| Crystal | Symmetry | Case | Functional | Remark | Result |
|---|---|---|---|---|---|
| Cd4S3Se | Pm, #6 | neutral cadmium self-interstitial (Cd_{i}), 32-atom cell | HSE06 | - | calculated maximum bandgap in the neighbourhood of the Fermi energy 1.070 eV; calculated E_LUMO − E_HOMO 0.948 eV |
| TaSe2H | R3m, #160 | 2D sheet, 1 layer | rev-vdW-DF2 | - | ionisation energy 6.23 eV |
| InAu3 | Fm-3m, #225 | - | PBEsol | - | formation energy from the elements -0.10 eV/atom |
| YLuO3 | R3c, #161 | (11-20) slab, 11.4 Å film | MS-PBEl | doubtful: it includes the strain energy of another functional's geometry | surface energy 1.25 J m⁻² |